First-principles data

* CaThF6 (space group Cmmm): DFT-PBEsol density 6.39 g/cm^3
* Cu2SnS3 (space group P1): r2SCAN+rVV10 magnetic moment per atom 0.0 μB per atom
* ScFe2Si2 (space group Pbcm): DFT-PBE largest local moment 1.62 μB, μ_0M 0.00 T, energy gain of the FM state over the most stable alternative spin configuration -48 meV per magnetic atom
* BiXeBr3 (space group Cmc21): DFT-HSE06 theoretical energy gap 2.5 eV